Calculated properties

r2SCAN (on a learned potential's structures, which DFT didn't relax again where its forces were small, with any size correction from that potential's own relaxations) run on GaLi5F8 (space group P4_332), ion: Li, by: vacancy, directions: 1 finished: V_Li hopping barrier E_mig for the easiest percolating pathway = 0.19 eV